Simulation summary

Formula & Symmetry & Method & Result & experiment \\
\hline
Co2HfGa & P4/mmm & r²SCAN & magnetisation 0.22 T; spin polarisation at Fermi level 89 % & Co2HfGa (L2_1, Fm-3m): saturation moment per atom = 0.135 μB \\
monoclinic O$_{6}$Rb$_{5}$Tc$_{2}$ & C2/c, monoclinic & r²SCAN & magnetisation 0.042 T & - \\